Calculated properties

Compound; Space group; Theory; Bulk modulus K [GPa]
ordered Sr1.5Ca1.5Sn5; C2; SevenNet-0 (machine-learned potential); 29
V2Rh3; Immm; PBEsol; 259
GaB2As2Sb; Imm2; PET-MAD-S 1.6 (machine-learned potential); 94
V3Mo2Sn; Cmmm; MACE-MPA-0 (machine-learned potential); 182
CoAsO4; Imma; PET-OMat-S (machine-learned potential); 108
BaZnAl3; I-4m2; MACE-MPA-0 (machine-learned potential); 49
Ni2InTe; Pbcm; PET-OMat-S (machine-learned potential); 96
Ta2WMn; Pmma; MACE-MPA-0 (machine-learned potential); 291
Na3LaCl6; R-3; SevenNet-0+D3(BJ) (machine-learned potential); 21
CsIBrF; I4/mmm; PBEsol; 17
BaSiSe3; C2/m; PBEsol; 29
Mn2ReCdGe2; Cccm; MACE-MPA-0 (machine-learned potential); 97
TaAu2; Cmmm; PBEsol; 218
MnCo3Ga2; Cmmm; SevenNet-0 (machine-learned potential); 186
Co2Cu5Al; Pmm2; MACE-MPA-0 (machine-learned potential); 138
Au8AgZn6; R-3; PBEsol; 113